Within DFT-PBE, Na3NbO8 (space group I-42m) (-2% biaxial strain in the (001) plane) is found to have a relative change in the (001) interplanar spacing of 2.598 %. Within DFT-PBE, Al2NiRu (space group P4/mmm) (-1.5% biaxial strain in the (001) plane) is found to have a relative change in the (001) interplanar spacing of 1.188 %. Within DFT-PBE, pre-perovskite TiPbO3 (space group I4/m) (-0.75% biaxial strain in the (001) plane) is found to have a relative change in the (001) interplanar spacing of 0.386 %. Within DFT-PBE, Mg2PbSn2S5 (space group I4/mmm) (+2% biaxial strain in the (001) plane) is found to have a relative change in the (001) interplanar spacing of -0.738 %. Ru2SrBaO6 (space group P4/mmm) (-4.5% biaxial strain in the (001) plane) was studied in DFT-PBE, where its relative change in the (001) interplanar spacing equals 5.697 %. Within DFT-PBEsol, Sn4CdS5 (space group I4/mmm) (+0.75% biaxial strain in the (001) plane) is found to have a relative change in the (001) interplanar spacing of -0.161 %. Sc2TaVO8 (space group I-4) (-2% biaxial strain in the (001) plane) was studied in DFT (r2SCAN), where its relative change in the (001) interplanar spacing equals 1.609 %. FeSe (space group P4/nmm) (-1% biaxial strain in the (001) plane) was studied in rev-vdW-DF2 (remark: doubtful), where its relative change in the (001) interplanar spacing equals 0.959 %. CuAu-ordered Ga0.5Al0.5As (space group P-4m2) (+2% biaxial strain in the (001) plane) was studied in DFT-PBE, where its relative change in the (001) interplanar spacing equals -1.835 %. Within DFT-PBEsol, GeSi3O8 (space group P-4) (+2.4% biaxial strain in the (001) plane) is found to have a relative change in the (001) interplanar spacing of -1.124 %. Within rev-vdW-DF2, Sn5MgO6 (space group P4mm) (-1.5% biaxial strain in the (001) plane) is found to have a relative change in the (001) interplanar spacing of 1.541 %. Within DFT (r2SCAN), SnZrSr2O6 (space group I4/m) (+1.5% biaxial strain in the (001) plane) is found to have a relative change in the (001) interplanar spacing of -0.862 %. Within DFT (r2SCAN), CuSr2TeO6 (space group I4/m) (+2.4% biaxial strain in the (001) plane) is found to have a relative change in the (001) interplanar spacing of -2.981 %. Within DFT-PBE, HfZr2NbO8 (space group P-4m2) (-1.5% biaxial strain in the (001) plane) is found to have a relative change in the (001) interplanar spacing of 0.783 %. PbSrBa2O (space group P4/mmm) (+1.2% biaxial strain in the (001) plane) was studied in DFT-PBE, where its relative change in the (001) interplanar spacing equals -1.110 %. Within DFT-PBEsol, Mn2Na2AsSb (space group P4mm) (-1.5% biaxial strain in the (001) plane) is found to have a relative change in the (001) interplanar spacing of 1.143 %. Within DFT (r2SCAN), RuCuBaAs2 (space group I-4m2) (+1.5% biaxial strain in the (001) plane) is found to have a relative change in the (001) interplanar spacing of -1.744 %. Ni2PtCo9 (space group P4/mmm) (+1.5% biaxial strain in the (001) plane) was studied in DFT-PBEsol, where its relative change in the (001) interplanar spacing equals -1.810 %. Ni2FeMn (space group I-4m2) (+3.6% biaxial strain in the (001) plane) was studied in DFT-PBEsol (remark: not the ground state), where its relative change in the (001) interplanar spacing equals -4.803 %. HfTiCN (space group P4/mmm) (+2% biaxial strain in the (001) plane) was studied in DFT-PBEsol, where its relative change in the (001) interplanar spacing equals -0.786 %. Within DFT-PBE, Ti2AgLaO6 (space group P4/mmm) (+2.4% biaxial strain in the (001) plane) is found to have a relative change in the (001) interplanar spacing of -1.892 %. Ru2CaSrO6 (space group I-42m) (-0.8% biaxial strain in the (001) plane) was studied in DFT (r2SCAN), where its relative change in the (001) interplanar spacing equals 0.606 %. ordered Sn0.25Si0.25Ge0.5 (space group P-4m2) (+1% biaxial strain in the (001) plane) was studied in DFT-PBE, where its relative change in the (001) interplanar spacing equals -0.798 %. Within DFT-PBEsol, InGaCu2Se4 (space group I-4) (-2.4% biaxial strain in the (001) plane) is found to have a relative change in the (001) interplanar spacing of 3.019 %.